Calculated properties

monoclinic AsSe2 (C2) by r2SCAN+rVV10 => shear modulus μ 9 GPa, E-modulus 24 GPa
orthorhombic K2NiP2 (Cmcm) by r²SCAN => shear modulus μ 16 GPa, E-modulus 40 GPa